Calculated properties

## rhombohedral MoSbF6 [R-3]
PBEsol0 results
remark: doubtful: it relaxed to a cell whose proportions differ from the given one's by over 8%
theoretical E_g: 4.23 eV